First-principles data

| Crystal | Symmetry | System | Method | Result |
|---|---|---|---|---|
| zinc carbodiimide (ZnCN₂) | I4̄2d | point defect Nᵢ, atomic chemical potentials pinned by the products of host decomposition | r2SCAN with HSE06 band edges | formation energy with Fermi level at valence band top (charge +1) 1.04 eV |
| Ta₃YN₆ | P2₁/m | - | HSE06+SOC | undoped Seebeck coefficient with scattering by density of states (600 K) -278 μV/K |
| LiNaB₂N₂H₁₀ | P1̄ | point defect C_N, Wyckoff 2i, x = 0.49, y = 0.22, z = 0.12, at equilibrium with the decomposition phases | r2SCAN with HSE06 band edges | formation energy with Fermi level at valence band top (charge +1) -0.75 eV |
| Rh₄LaO₈ | R3̄m | - | hybrid DFT (HSE06) | calculated band gap 0.32 eV |